{"compound": "WMo3Se6Te2", "space_group": "Cm", "method": "HSE06", "computed widest gap in the density of states around EF [eV]": 1.084, "computed occupied-unoccupied gap [eV]": 1.084}
{"compound": "Li₆Nb₂PO₆", "space_group": "P1", "system": "middle pair", "method": "HSE06", "remark": "doubtful: the moment doesn't fit the electron count, so bands are partly filled on this k-mesh", "computed widest gap in the density of states around EF [eV]": 0.763, "computed occupied-unoccupied gap [eV]": 0.000, "net spin magnetic moment per cell [μ_B]": 1, "largest on-site spin moment [μ_B]": 0.170}
{"compound": "GaAl3As4", "space_group": "P3m1", "system": "Pb substituting for Al (site 2 of 3), 1 in 12", "method": "HSE06", "computed widest gap in the density of states around EF [eV]": 0.440, "computed occupied-unoccupied gap [eV]": 0.000, "experiment": "undoped Ga0.25Al0.75As (alloy, F-43m): band gap = 2.0 eV (300 K, indirect, Schottky barrier photoresponse)"}
{"compound": "YLuO₃", "space_group": "R3̄", "system": "Sr_Y defect, 1 in 6", "method": "LDA", "remark": "doubtful: the moment doesn't fit the electron count, so bands are partly filled on this k-mesh", "computed widest gap in the density of states around EF [eV]": 3.977, "computed occupied-unoccupied gap [eV]": 0.000}
{"compound": "Pb₆S₅Te", "space_group": "C2/m", "system": "neutral Va_Pb defect (site 1 of 2), 36-atom cell", "method": "MGGAC", "computed widest gap in the density of states around EF [eV]": 1.077, "computed occupied-unoccupied gap [eV]": 0.000}
{"compound": "ordered AlAs₀.₆Sb₀.₄", "space_group": "Cm", "method": "PBEsol", "computed widest gap in the density of states around EF [eV]": 0.654, "computed occupied-unoccupied gap [eV]": 0.654}
{"compound": "lithium niobite (LiNbO₂)", "system": "Se_O defect, 25% Se", "method": "PBEsol", "computed widest gap in the density of states around EF [eV]": 0.967, "computed occupied-unoccupied gap [eV]": 0.967}
{"compound": "Cd₂Zn₅Te₇", "space_group": "R3m", "system": "neutral Va_Te defect (site 4 of 7), 42-atom cell", "method": "PBEsol+U", "computed widest gap in the density of states around EF [eV]": 1.056, "computed occupied-unoccupied gap [eV]": 1.056}
{"compound": "LuBi₂O₄At", "space_group": "P4/mmm", "method": "HSE06", "computed widest gap in the density of states around EF [eV]": 1.230, "computed occupied-unoccupied gap [eV]": 1.230}
{"compound": "P2S5", "space_group": "C2/c", "system": "As substituting for S (site 2 of 3), 1 in 40", "method": "r2SCAN+rVV10", "computed widest gap in the density of states around EF [eV]": 0.646, "computed occupied-unoccupied gap [eV]": 0.646}
{"compound": "Rb₂OsF₂Cl₄", "space_group": "C2/m", "system": "neutral Rbᵢ defect, 36-atom cell", "method": "HSE06", "remark": "doubtful", "computed widest gap in the density of states around EF [eV]": 1.062}
{"compound": "In₂Al₂As₃Sb", "space_group": "Amm2", "system": "Zn_Al defect, 8.33% Zn", "method": "HSE06", "computed widest gap in the density of states around EF [eV]": 0.453, "computed occupied-unoccupied gap [eV]": 0.000}